Computed values

## film of cubic RhSi(100) on hexagonal GaN(101̄0)
r2SCAN+rVV10 results
shortest distance across: 1.80 Å
interface dipole: 0.322 eV

## film of tetragonal IrO₂(100) on SiO₂(101) [I4̄2d]
r2SCAN+rVV10 results
shortest distance across: 1.63 Å

## film of orthorhombic Ni₂Si(101) on cubic AlP(110)
r2SCAN+rVV10 results
shortest distance across: 2.16 Å
interface dipole: 0.180 eV

## Fm-3m Co(100) on Fm-3m SrO(100)
r2SCAN+rVV10 results
shortest distance across: 2.41 Å
interface dipole: 2.42 eV

## film of cubic CdTe(110) on rhombohedral Ga₃PO₇(112̄0)
r2SCAN+rVV10 results
shortest distance across: 2.14 Å

## film of trigonal Ce₂N₂Se(011̄1) on cubic Si(100)
r2SCAN+rVV10 results
shortest distance across: 1.70 Å
interface dipole: -0.941 eV

## film of hexagonal Zr(0001) on tetragonal Cu₂ZnSnSe₄(100)
r2SCAN+rVV10 results
shortest distance across: 2.62 Å
interface dipole: -0.588 eV

## film of hexagonal ThIr₅(101̄0) on cubic GaAs(110)
r2SCAN+rVV10 results
shortest distance across: 2.40 Å
interface dipole: -1.14 eV

## Fm-3m Ag(110) on Pmn21 Te2SO7(110), fit 3
r2SCAN+rVV10 results
shortest distance across: 2.28 Å
interface dipole: -1.05 eV

## film of orthorhombic Nb₂B₃(010) on rhombohedral BaSiF₆(101̄0)
r2SCAN+rVV10 results
shortest distance across: 2.23 Å
interface dipole: 1.19 eV

## P-62m Pd2Si(10-10) on P-4m2 AlGaAs2(100) [zincblende (110)]
r2SCAN+rVV10 results
shortest distance across: 2.39 Å
interface dipole: -0.0616 eV

## film of orthorhombic Y₄C₅(110) on tetragonal CaO₂(001)
r2SCAN+rVV10 results
shortest distance across: 2.09 Å
interface dipole: -0.721 eV

## film of cubic LaRu₂(100) on cubic CaO(100)
r2SCAN+rVV10 results
shortest distance across: 2.11 Å
interface dipole: 1.92 eV

## film of hexagonal Ti(0001) on tetragonal CuGaS₂(101)
r2SCAN+rVV10 results
shortest distance across: 2.36 Å
interface dipole: -0.137 eV

## film of tetragonal Pd₄Se(110) on monoclinic Ga₂Se₃(010)
r2SCAN+rVV10 results
shortest distance across: 2.41 Å
interface dipole: -0.108 eV

## film of cubic VN(100) on tetragonal TeO₂(101)
r2SCAN+rVV10 results
shortest distance across: 2.06 Å
interface dipole: -0.484 eV